Computed values

low-density amorphous InGaZnO4 (5.24 g/cm³), O atom (neighbours Zn at 1.96 Å (which has 4 O), Zn at 1.98 Å (4 O), In at 2.19 Å (6 O), In at 2.22 Å (4 O); 2.51 Å from the defect) at an O vacancy (charge 0; the missing O was bonded to 2 In and 1 Zn; nearest metals In at 1.6 Å, In at 1.7 Å, Zn at 2.2 Å, Ga at 3.2 Å and Zn at 3.3 Å), 1 eV broadening, energy scale calibrated to ZnO's measured peak | LAK with a full core hole on r2SCAN geometries (remark: not checked against measurements; a learned potential made the glass) | O K-edge absorption cross section at the 1st of 2 peaks 0.99 Mb | maximum cross-section σ_max of O K-edge absorption peak 2 of 2 0.76 Mb